Q: What does r2SCAN+rVV10//rev-vdW-DF2 give for the SiH2CH3–H bond-breaking step SiH3CH3* → SiH2CH3* + H* on Si-terminated NiSi2(111) with 1.7 PF3 nm⁻² preadsorbed (surface cell area 1.15 nm²) (remark: the same calculation in rev-vdW-DF2 missed its lab check on clean surfaces' barriers; an adsorbed state may be short-lived)?
A: The reverse barrier referenced to the products adsorbed separately is 1.76 eV.

Task: estimate the r2SCAN+rVV10//rev-vdW-DF2 result for SiH4* dissociation to SiH3* + H* over Si-precovered, Si-terminated Mo3Si(110) (17.7 adatoms/nm²) (surface cell area 1.35 nm²) (remark: the same calculation in rev-vdW-DF2 missed its lab check on clean surfaces' barriers; the surface itself rearranges; the layer rearranges into a lower form than its reference; the saddle has no imaginary mode on a rigid slab; the search may have missed a lower arrangement of the layer).
Answer: reverse barrier referenced to the products adsorbed separately 1.62 eV

Task: estimate the optB88-vdW//rev-vdW-DF2 result for the bond-breaking step HCOOH* → CHOH* + oxygen adatom on rhodium (111) with a preadsorbed PF3 density of 3.0 nm⁻² (surface cell area 1.01 nm²) (remark: the same calculation in rev-vdW-DF2 missed its lab check on clean surfaces' barriers; an adsorbed state may be short-lived; the barrier may be too high, as the path starts above the reactants' lowest state).
Answer: reverse barrier referenced to the products adsorbed separately 0.74 eV

Task: estimate the RPBE//rev-vdW-DF2 result for the reaction Si3H8* → SiH3SiHSiH3* + H* on Ru/Si-terminated CsCl-type RuSi(110) precovered with 3.1 PF3 per nm² (0.97 nm² cell) (remark: an adsorbate has partly split; an adsorbed state may be short-lived).
Answer: reverse barrier referenced to the products adsorbed separately 0.52 eV

Q: What does optB88-vdW//rev-vdW-DF2 give for the reaction HCHO* → HCO* + H* on Ru(0001) precovered with 2.9 CH2CHCH2 per nm² (1.02 nm² cell) (remark: the same calculation in rev-vdW-DF2 missed its lab check on clean surfaces' barriers; an adsorbed state may be short-lived)?
A: The reverse barrier referenced to the products adsorbed separately is 0.51 eV.

Task: estimate the RPBE//rev-vdW-DF2 result for SiI3OCH3(ads) → SiI2OCH3(ads) + I(ads) on NbSi2(10-12) (Si termination, O precoverage 11.7 nm⁻²) (surface cell area 1.53 nm²) (remark: the surface itself rearranges; the layer rearranges into a lower form than its reference; the layer rearranges into a higher form than its reference, and a lower one may exist; the layer has a lower arrangement that the search missed; may include a further rebuilding of the surface).
Answer: reverse barrier referenced to the products adsorbed separately 1.64 eV

Q: What does r2SCAN+rVV10//rev-vdW-DF2 give for the reaction NiCl* → Ni* + Cl* on Ni-terminated δ-Ni2Si(100) (axes b < a < c) precovered with 15.3 Si per nm² (surface cell area 1.05 nm²) (remark: the same calculation in rev-vdW-DF2 missed its lab check on clean surfaces' barriers; the barrier may be far too high, as the path may not begin at the reactant's lowest pose)?
A: The reverse barrier referenced to the products adsorbed separately is 0.91 eV and the ETS(covered) − ETS(clean), both relative to the gas phase is 0.27 eV.

Q: What does rev-vdW-DF2 give for the loss of one H atom from adsorbed CH3OH to the Mo(110) surface, leaving CH3O* and H*, at a chlorine precoverage of 8.9 atoms per nm² (surface cell area 1.12 nm²) (remark: this method missed its lab check on clean surfaces' barriers; the layer rearranges into a higher form than its reference, and a lower one may exist)?
A: The reverse barrier referenced to the products adsorbed separately is 1.51 eV.

Task: estimate the optB88-vdW//rev-vdW-DF2 result for the dissociation of adsorbed Si3H8 into adsorbed SiH3SiH2SiH2 and H on CO-precovered Co/Si-terminated CoSi(100) (3.4 CO/nm²) (surface cell area 1.17 nm²) (remark: the same calculation in rev-vdW-DF2 missed its lab check on clean surfaces' barriers; an adsorbate has partly split).
Answer: reverse barrier referenced to the products adsorbed separately 0.75 eV

Task: estimate the optB88-vdW//rev-vdW-DF2 result for the reaction Si3H8* → SiH3SiH2SiH2* + H* on Si-terminated MnP-type RhSi(011) (axes b < a < c) precovered with 4.4 CH2CHCH2 per nm² (surface cell area 1.58 nm²) (remark: the same calculation in rev-vdW-DF2 missed its lab check on clean surfaces' barriers; a bond is so stretched that an adsorbate may be little more than its pieces; the layer rearranges into a higher form than its reference, and a lower one may exist).
Answer: reverse barrier referenced to the products adsorbed separately 2.59 eV

Q: What does RPBE//rev-vdW-DF2 give for the reaction SiH4* → SiH3* + H* on Si-terminated CoSi2(111) precovered with 2.7 Me-amd per nm² (1.49 nm² cell, Me-amd: N,N'-dimethylacetamidinate) (remark: the layer rearranges into a lower form than its reference; the layer has a lower arrangement that the search missed; counts from the reactant's rearranged layer)?
A: The reverse barrier referenced to the products adsorbed separately is 2.03 eV.

Task: estimate the rev-vdW-DF2 result for H elimination from adsorbed Ir(CH2CHCH2) to adsorbed Ir(CH2CHCH) on Si-terminated IrSi(011) (lattice axes b < a < c) carrying 15.3 preadsorbed Si/nm² (surface cell area 1.57 nm²) (remark: this method missed its lab check on clean surfaces' barriers; the surface itself rearranges; the layer is metastable).
Answer: reverse barrier referenced to the products adsorbed separately 2.08 eV

Q: What does r2SCAN+rVV10//rev-vdW-DF2 give for dissociation of adsorbed SiH2Cl2 into SiH2Cl* and Cl* on the Ni/Si-terminated (111) surface of NiSi at a Cp precoverage of 1.9 nm⁻² (surface cell area 1.54 nm²) (remark: the same calculation in rev-vdW-DF2 missed its lab check on clean surfaces' barriers; getting through the layer probably has a higher barrier; only an estimate, as no saddle converged; the top lies below the separated reactants or products)?
A: The reverse barrier referenced to the products adsorbed separately is 1.61 eV and the saddle-point energy with respect to the gaseous reactant is -0.51 eV.

Task: estimate the rev-vdW-DF2 result for the reaction SiH2I2* → SiH2I* + I* on Si-terminated TaSi2(10-12) precovered with 3.9 N(CH3)2 per nm² (1.53 nm² cell) (remark: this method missed its lab check on clean surfaces' barriers; the surface itself rearranges; the layer rearranges into a higher form than its reference, and a lower one may exist; an adsorbed state may be short-lived; only an estimate, as no saddle converged).
Answer: reverse barrier referenced to the products adsorbed separately 1.55 eV

Task: estimate the RPBE//rev-vdW-DF2 result for the reaction CH3CH2I* → CH2CH2I* + H* on Ir(111) precovered with 1.9 hfac per nm² (1.61 nm² cell, hfac: hexafluoroacetylacetonate).
Answer: reverse barrier referenced to the products adsorbed separately 0.65 eV

Task: estimate the rev-vdW-DF2 result for the dissociation of adsorbed WBr into adsorbed W and Br on the Si-terminated (112) surface of tetragonal WSi2 precovered with 14.5 Si per nm² (surface cell area 1.24 nm²) (remark: this method missed its lab check on clean surfaces' barriers; an adsorbed state may be short-lived; the barrier may be too high, as the path starts above the reactants' lowest state; the search may have missed a lower arrangement of the layer).
Answer: reverse barrier referenced to the products adsorbed separately 0.82 eV